{"formula": "bare Mo(110)", "case": "Mo(CO)6 adsorbed on a full inhibitor layer of benzenethiol (bound by PhSH → C6H5* + S* + ½ H2; 2.0 per nm²), less one molecule per cell,, 1.54 nm² cell", "xc": "r2SCAN+rVV10", "remark": "not checked against measurements; the adsorbed molecule has taken so much charge that it has all but reacted", "non-dissociative adsorption energy (negative if bound) [eV]": -5.08}